Computed values

| formula | system | functional | shortest bond from adsorbate Si to surface Co [Å] |
|---|---|---|---|
| SiI4 adsorbed on bare Co(0001) | coverage 1.19 per nm², reacted: split into Si (on Co) and 4 × I (on Co), 4 I-Si bonds opened | vdW-DF2 | 2.27 |